With PET-MAD-S 1.6 (machine-learned potential), we obtain for Mg2MoAs2F (P-6m2, #187) an elastic modulus C44 of 16.73 GPa. With PET-OMAD-S (machine-learned potential), we obtain for Hf4AlC3 (P63/mmc) an elastic modulus C44 of 114.6 GPa. With PET-OMAD-S (machine-learned potential), we obtain for InSc4N5 (R-3m, #166) an elastic modulus C44 of 110.1 GPa, a Voigt-Reuss-Hill Poisson ratio ν_VRH of 0.230, a longitudinal sound speed in the polycrystalline material of 8.350 km s⁻¹, a transverse acoustic velocity vT in polycrystalline form of 4.942 km s⁻¹ and a Debye temperature (elastic) of 723.6 K. Calculations on Fe6AgNi (P-6m2, #187) with MACE-MPA-0 (machine-learned potential) yield an elastic modulus C44 of 26.67 GPa, a Voigt-Reuss-Hill Poisson ratio ν_VRH of 0.400, a longitudinal sound speed in the polycrystalline material of 4.476 km s⁻¹, a transverse acoustic velocity vT in polycrystalline form of 1.825 km s⁻¹ and a Debye temperature (elastic) of 264.1 K. Calculations on ZrSiS (P4/nmm, #129) with LDA yield an elastic modulus C44 of 96.65 GPa, a Voigt-Reuss-Hill Poisson ratio ν_VRH of 0.217, a longitudinal sound speed in the polycrystalline material of 7.475 km s⁻¹, a transverse acoustic velocity vT in polycrystalline form of 4.492 km s⁻¹ and a Debye temperature (elastic) of 584.5 K. Calculations on HfTi3Nb2N6 (P4/mmm) with PET-OMat-S (machine-learned potential) yield an elastic modulus C44 of 92.77 GPa, a Voigt-Reuss-Hill Poisson ratio ν_VRH of 0.289, a longitudinal sound speed in the polycrystalline material of 7.533 km s⁻¹, a transverse acoustic velocity vT in polycrystalline form of 4.102 km s⁻¹ and a Debye temperature (elastic) of 621.6 K. Calculations on alpha-Al with PBEsol yield an elastic modulus C44 of 33.23 GPa. When it is measured, the C44 is 28.21 GPa (single crystal, 300 K). With Stillinger-Weber (force field), we obtain for Hg2SeS (P-4m2, #115) an elastic modulus C44 of 25.78 GPa, a Voigt-Reuss-Hill Poisson ratio ν_VRH of 0.340, a longitudinal sound speed in the polycrystalline material of 3.311 km s⁻¹, a transverse acoustic velocity vT in polycrystalline form of 1.631 km s⁻¹ and a Debye temperature (elastic) of 182.6 K. Calculations on WMoS6 (P4/mmm, #123) with PET-OMAD-S (machine-learned potential) yield an elastic modulus C44 of 15.81 GPa, a Voigt-Reuss-Hill Poisson ratio ν_VRH of 0.342, a longitudinal sound speed in the polycrystalline material of 6.002 km s⁻¹, a transverse acoustic velocity vT in polycrystalline form of 2.939 km s⁻¹ and a Debye temperature (elastic) of 336.4 K. Calculations on Zr6PtGa2 (P-62m, #189) with SevenNet-0 (machine-learned potential) yield an elastic modulus C44 of 4.82 GPa, a Voigt-Reuss-Hill Poisson ratio ν_VRH of 0.462, a longitudinal sound speed in the polycrystalline material of 3.795 km s⁻¹, a transverse acoustic velocity vT in polycrystalline form of 1.013 km s⁻¹ and a Debye temperature (elastic) of 124.8 K. With SevenNet-l3i5 (machine-learned potential), we obtain for LiSr3NbO6 (R-3c, #167) an elastic modulus C44 of 40.58 GPa, a Voigt-Reuss-Hill Poisson ratio ν_VRH of 0.284, a longitudinal sound speed in the polycrystalline material of 5.630 km s⁻¹, a transverse acoustic velocity vT in polycrystalline form of 3.092 km s⁻¹ and a Debye temperature (elastic) of 419.9 K. With MACE-MPA-0 (machine-learned potential), we obtain for MnHfSi (P6_3/mmc, #194) an elastic modulus C44 of 69.21 GPa, a Voigt-Reuss-Hill Poisson ratio ν_VRH of 0.270, a longitudinal sound speed in the polycrystalline material of 4.865 km s⁻¹, a transverse acoustic velocity vT in polycrystalline form of 2.731 km s⁻¹ and a Debye temperature (elastic) of 363.6 K.